Calculated properties

Within r²SCAN, CuNiS4 in P21/c, no. 14 is found to have a total magnetic moment per atom of 0.00 μ_B/atom.
Within r2SCAN+U, BeF7LiTi in R3, no. 146 is found to have a total magnetic moment per atom of 0.00 μ_B/atom.